{"formula": "monoclinic lead metaantimonate", "sg": "#12", "xc": "vdW-DF2", "minimum optical phonon frequency ω_min at the Γ point (imaginary modes negative) [1/cm]": 47.75}
{"formula": "cubic MgCa3", "sg": "#221", "xc": "HSE06", "remark": "without LO-TO splitting", "highest Γ-point phonon frequency [1/cm]": 187}
{"formula": "Ca4PtPd", "sg": "C2/m", "xc": "PBEsol", "E_form [eV/atom]": -0.46}
{"formula": "Ta2AuMg", "sg": "P4/mmm", "case": "on the lattice of Ta2AuAl", "xc": "HSE06", "computed band gap [eV]": 0.00}
{"formula": "Ba2IBr3", "sg": "P-4m2", "xc": "RPA@r2SCAN", "E_form [eV/atom]": -2.54}
{"formula": "LaSbO4", "sg": "I41/a", "xc": "SevenNet-l3i5 (machine-learned potential)", "VRH shear modulus G [GPa]": 24.38, "E_Hill [GPa]": 68.21, "elastic stiffness coefficient c11 [GPa]": 184.4, "elastic stiffness coefficient c12 [GPa]": 112.1, "elastic stiffness coefficient c13 [GPa]": 70.13, "elastic stiffness coefficient c33 [GPa]": 155.2}
{"formula": "trigonal Be2Cd2SSe3", "sg": "#156", "xc": "PET-OMAD-S (machine-learned potential)", "average volume per atom [Å3/atom]": 21.5}
{"formula": "MgAl2GeN4", "sg": "I-42m", "xc": "M11-L", "remark": "doubtful", "directional harmonic mean hole mass ⟨1/m_h*⟩⁻¹ [m0]": 0.828}